First-principles data

Compound	Space group	System	Theory	Result
Hf10MnSb5	I422	-	r²SCAN	density ρ 12.09 g/cc; energy relative to competing phases -14 meV/atom; crystal binding energy relative to isolated atoms 5.49 eV/atom; density of states at the Fermi level 0.66 per eV per atom
NbFe2	Fd-3m, No. 227	(3 1 1)-oriented surface	r2SCAN+rVV10	specific surface energy 2.98 J/m^2